{"formula": "BrH₂Lu", "sg": "R3̄m, No. 166", "xc": "optB88-vdW", "direction-averaged hole mass mh (harmonic mean) [m₀]": 0.229}
{"formula": "ordered Ga₀.₈Al₀.₂Sb", "sg": "Imm2, No. 44", "xc": "r2SCAN0", "volume per atom [Å³/atom]": 28.4}
{"formula": "AlIn₃S₂Se₄", "sg": "P1, No. 1", "xc": "GGA-PBEsol", "volume per atom [Å³/atom]": 26.9}
{"formula": "Al₅As₄Bi₃In₂", "sg": "R3m, No. 160", "case": "-0.8% [11̄00] uniaxial strain", "xc": "GGA-PBEsol", "strain-induced change in total energy [meV per atom]": 0.402, "uniaxial stress σ (positive in tension) [GPa]": -0.573}
{"formula": "PdTa", "sg": "P4/nmm, No. 129", "case": "-1.6% [100] uniaxial strain", "xc": "HISS", "volume per atom [Å³/atom]": 16.2}
{"formula": "C₂In₂V₃Zr", "sg": "P3m1, No. 156", "xc": "GGA-PBEsol", "heat of formation [eV per atom]": -0.47}
{"formula": "CaIr₃Ti₂", "sg": "P4/mmm, No. 123", "xc": "LAK", "density of states N(E) averaged over approximately EF ± 0.4 eV [states/eV per atom]": 0.488}
{"formula": "AsBIn₃Sb₃", "sg": "R3m, No. 160", "xc": "r²SCAN", "lowest optical phonon frequency at Γ (imaginary shown as negative) [cm-1]": 31.14}
{"formula": "CdScY", "sg": "I4mm, No. 107", "xc": "r²SCAN", "crystal density [g/cm³]": 5.274, "mean nearest-neighbour (NN) spacing [angstrom]": 3.111, "a-axis length [angstrom]": 3.520, "unit-cell edge length c [angstrom]": 12.52, "average distance from the Cd site to its 12 nearest neighbors [angstrom]": 3.273}
{"formula": "Ti4GeC2Sb", "sg": "P-6m2", "xc": "vdW-DF-cx", "density of states N(E) averaged over approximately EF ± 0.2 eV [states/eV per atom]": 0.561}
{"formula": "Cl₆PRb", "sg": "C2/m, No. 12", "xc": "HSE", "electron effective mass m* [m₀]": 0.97}
{"formula": "AgCuSc₂Se₄", "sg": "I4̄2m, No. 121", "case": "+0.75% [001] uniaxial strain", "xc": "AM05", "strain-induced change in total energy [meV per atom]": 0.086, "uniaxial stress σ (positive in tension) [GPa]": 0.168}
{"formula": "FeGa₂Si", "sg": "P6₃/mmc, No. 194", "xc": "WC", "volume per atom [Å³/atom]": 13.6}
{"formula": "VMn2Al", "sg": "I4/mmm", "xc": "GGA-PBEsol", "remark": "doubtful", "volume per atom [Å³/atom]": 11.8}
{"formula": "CsCl-type LiPd", "sg": "Pm3̄m, No. 221", "case": "biaxially strained by +1% in the (111) plane", "xc": "HSE", "lowest optical phonon frequency at Γ (imaginary shown as negative) [cm-1]": 347.8}
{"formula": "PdSn", "sg": "P63/mmc", "case": "on the lattice of AuSn", "xc": "GGA-PBEsol", "remark": "without LO-TO splitting", "highest phonon wavenumber at q = 0 (without LO–TO splitting) [cm-1]": 187}